When C interstitial near the nitrided SiO2/4H-SiC interface on the polar faces (1.8 Å into the amorphous SiO2 from interface 1, the Si face, (0001), of 4H-SiC against nitrided SiO2, bonded to 1 C + 1 H at charge +2, bonded to 1 C + 2 Si at charge -2) is calculated with DFT (r2SCAN) (remark: one site in one model; a metastable level in HSE06; the defect moves or rebonds away from this site; the same calculation in HSE06 missed its lab check), the thermodynamic charge-state transition energy (+1/0) measured from the valence band top of 4H-SiC is 0.05 eV.